Simulation summary

crystal  system  functional  remark  solute segregation energy to the lowest-energy site from a substitutional site in bulk Mo (negative if bound) [eV]
Pd segregated at the Σ9 (221)[1-10] symmetric tilt grain boundary in bcc Mo  A = 0.89 nm² per solute  PBEsol  the same calculation in r2SCAN missed its lab check  -1.38